DFT results

DFT (r2SCAN) run on samarium erbium oxide (Sm3ErO6) [R-3, no. 148] finished: crystal density = 7.50 g/cm^3, formation energy ΔE_cp relative to the most competing phases = 0 meV per atom
DFT (r2SCAN) run on InTaSe2 [P-6m2] finished: crystal density = 7.89 g/cm^3, formation energy ΔE_cp relative to the most competing phases = -13 meV per atom, atomization energy per atom = 4.60 eV atom⁻¹, electronic DOS g(E_F) = 0.39 per eV per atom
DFT (r2SCAN) run on gallium aluminum chromium nitride (Ga7Al24CrN32) [Cm, no. 8] finished: crystal density = 3.98 g/cm^3, formation energy ΔE_cp relative to the most competing phases = 31 meV per atom, atomization energy per atom = 5.47 eV atom⁻¹
r2SCAN+rVV10 run on HfTaC2 [R-3m] finished: crystal density = 13.66 g/cm^3, formation energy ΔE_cp relative to the most competing phases = -15 meV per atom, atomization energy per atom = 8.58 eV atom⁻¹, electronic DOS g(E_F) = 0.27 per eV per atom [experiment: Ta0.5Hf0.5C (alloy, rock salt, Fm-3m): density = 13.6 g/cm³ (X-ray diffraction)]
DFT (r2SCAN) run on BaRh3Ge2 [Imma] finished: crystal density = 9.00 g/cm^3, formation energy ΔE_cp relative to the most competing phases = -29 meV per atom, atomization energy per atom = 5.07 eV atom⁻¹, electronic DOS g(E_F) = 0.31 per eV per atom
r2SCAN+rVV10 run on Ag2In2GeS6 [Cc, no. 9] finished: crystal density = 4.69 g/cm^3, formation energy ΔE_cp relative to the most competing phases = 0 meV per atom, atomization energy per atom = 3.61 eV atom⁻¹ [experiment: density = 4.6604 g/cm³ (monoclinic, calculated from X-ray cell, X-ray diffraction)]
r2SCAN+rVV10 run on KTaCl6 [R-3] finished: crystal density = 3.44 g/cm^3, formation energy ΔE_cp relative to the most competing phases = 7 meV per atom, atomization energy per atom = 4.00 eV atom⁻¹
DFT (r2SCAN) run on Lu-Pb compound Lu5Pb3 [P63/mcm, no. 193] finished: crystal density = 11.49 g/cm^3, formation energy ΔE_cp relative to the most competing phases = -73 meV per atom, atomization energy per atom = 4.35 eV atom⁻¹, electronic DOS g(E_F) = 0.49 per eV per atom
r2SCAN+rVV10 run on GaSb2Te2Cl4 [P-1, no. 2] finished: crystal density = 4.28 g/cm^3, formation energy ΔE_cp relative to the most competing phases = -22 meV per atom, atomization energy per atom = 2.94 eV atom⁻¹
DFT (r2SCAN) run on Hf-Mo compound HfMo2 [P63/mmc, no. 194] finished: crystal density = 11.46 g/cm^3, formation energy ΔE_cp relative to the most competing phases = 8 meV per atom, atomization energy per atom = 6.05 eV atom⁻¹, electronic DOS g(E_F) = 0.55 per eV per atom [experiment: HfMo2 (phase not stated): density = 11.5 g/cm³ (approximate)]
DFT (r2SCAN) run on Zr-Ni-Hg compound ZrNiHg [Cmcm, no. 63] finished: crystal density = 10.84 g/cm^3, formation energy ΔE_cp relative to the most competing phases = -8 meV per atom, atomization energy per atom = 3.98 eV atom⁻¹, electronic DOS g(E_F) = 0.42 per eV per atom
DFT (r2SCAN) run on vanadium gallium carbide (V3GaC2) [P63/mmc, no. 194] finished: crystal density = 6.31 g/cm^3, formation energy ΔE_cp relative to the most competing phases = -2 meV per atom, atomization energy per atom = 5.95 eV atom⁻¹, electronic DOS g(E_F) = 0.57 per eV per atom
DFT (r2SCAN) run on layered lithium niobite finished: crystal density = 5.75 g/cm^3, formation energy ΔE_cp relative to the most competing phases = -116 meV per atom, atomization energy per atom = 6.03 eV atom⁻¹
DFT (r2SCAN) run on Y2AuAl6Ge4 [R-3m] finished: crystal density = 5.25 g/cm^3, formation energy ΔE_cp relative to the most competing phases = -1 meV per atom, atomization energy per atom = 4.25 eV atom⁻¹, electronic DOS g(E_F) = 0.22 per eV per atom
DFT (r2SCAN) run on yttrium rhodium oxide (YRhO3) [Pnma, no. 62] finished: crystal density = 6.99 g/cm^3, formation energy ΔE_cp relative to the most competing phases = -45 meV per atom, atomization energy per atom = 6.06 eV atom⁻¹
r2SCAN+rVV10 run on Ni3Bi2S2 [I213] finished: crystal density = 8.72 g/cm^3, formation energy ΔE_cp relative to the most competing phases = -21 meV per atom, atomization energy per atom = 4.05 eV atom⁻¹, electronic DOS g(E_F) = 0.24 per eV per atom [experiment: Ni3Bi2S2 (parkerite, Pmc21): density = 8.4 g/cm³]
DFT (r2SCAN) run on scandium tantalum germanide (Sc2Ta3Ge4) [P21/c, no. 14] finished: crystal density = 9.74 g/cm^3, formation energy ΔE_cp relative to the most competing phases = 123 meV per atom, atomization energy per atom = 5.84 eV atom⁻¹, electronic DOS g(E_F) = 0.44 per eV per atom
r2SCAN+rVV10 run on Ag2CuAsS4 [I-4, no. 82] finished: crystal density = 4.85 g/cm^3, formation energy ΔE_cp relative to the most competing phases = 22 meV per atom, atomization energy per atom = 3.40 eV atom⁻¹
DFT (r2SCAN) run on MnIn31P32 [P-43m] finished: crystal density = 4.67 g/cm^3, formation energy ΔE_cp relative to the most competing phases = 17 meV per atom, atomization energy per atom = 3.27 eV atom⁻¹, electronic DOS g(E_F) = 0.13 per eV per atom
r2SCAN+rVV10 run on KCuTe [P63/mmc] finished: crystal density = 4.56 g/cm^3, formation energy ΔE_cp relative to the most competing phases = 2 meV per atom, atomization energy per atom = 3.21 eV atom⁻¹
r2SCAN+U run on neodymium iron oxide (Nd3FeO6) [Cmc21, no. 36] finished: crystal density = 6.46 g/cm^3, formation energy ΔE_cp relative to the most competing phases = 9 meV per atom
r2SCAN+rVV10 run on BiAsSe3 [R3m] finished: crystal density = 6.65 g/cm^3, formation energy ΔE_cp relative to the most competing phases = 52 meV per atom, atomization energy per atom = 2.96 eV atom⁻¹
DFT (r2SCAN) run on Mg-Pt compound MgPt7 [Fm-3m, no. 225] finished: crystal density = 18.96 g/cm^3, formation energy ΔE_cp relative to the most competing phases = -18 meV per atom, atomization energy per atom = 5.53 eV atom⁻¹, electronic DOS g(E_F) = 1.14 per eV per atom
HSE06+D3 run on Nd2SiI2 [R-3m, no. 166] finished: crystal density = 5.71 g/cm^3, formation energy ΔE_cp relative to the most competing phases = 28 meV per atom
r2SCAN+rVV10 run on scheelite-type hafnium(IV) silicate finished: crystal density = 7.76 g/cm^3, formation energy ΔE_cp relative to the most competing phases = 56 meV per atom, atomization energy per atom = 7.27 eV atom⁻¹ [experiment: density = 7.76 g/cm³ (scheelite type)]
DFT (r2SCAN) run on barium ruthenium oxide (Ba3Ru2O9) [R-3c, no. 167] finished: crystal density = 6.26 g/cm^3, formation energy ΔE_cp relative to the most competing phases = -18 meV per atom, atomization energy per atom = 5.20 eV atom⁻¹, electronic DOS g(E_F) = 0.48 per eV per atom
DFT (r2SCAN) run on sodium gold antimonide (Na2AuSb) [Cmcm, no. 63] finished: crystal density = 5.94 g/cm^3, formation energy ΔE_cp relative to the most competing phases = -51 meV per atom, atomization energy per atom = 2.57 eV atom⁻¹
r2SCAN+rVV10 run on Tl2CaSe2 [R-3m] finished: crystal density = 6.80 g/cm^3, formation energy ΔE_cp relative to the most competing phases = 19 meV per atom, atomization energy per atom = 3.63 eV atom⁻¹
DFT (r2SCAN) run on Rh-Al compound Rh7Al [Fm-3m, no. 225] finished: crystal density = 11.35 g/cm^3, formation energy ΔE_cp relative to the most competing phases = 8 meV per atom, atomization energy per atom = 5.49 eV atom⁻¹, electronic DOS g(E_F) = 0.88 per eV per atom
r2SCAN+rVV10 run on mercury cadmium zinc selenide (Hg7Cd24ZnSe32) [P-43m, no. 215] finished: crystal density = 6.13 g/cm^3, formation energy ΔE_cp relative to the most competing phases = 9 meV per atom, atomization energy per atom = 2.56 eV atom⁻¹
DFT (r2SCAN) run on Th2Ni2Hg [P4/mbm] finished: crystal density = 12.21 g/cm^3, formation energy ΔE_cp relative to the most competing phases = -33 meV per atom, atomization energy per atom = 4.79 eV atom⁻¹, electronic DOS g(E_F) = 0.75 per eV per atom
r2SCAN+rVV10 run on thallium lead selenide (TlPb3Se4) [Cmmm, no. 65] finished: crystal density = 8.32 g/cm^3, formation energy ΔE_cp relative to the most competing phases = 25 meV per atom, atomization energy per atom = 3.38 eV atom⁻¹, electronic DOS g(E_F) = 0.39 per eV per atom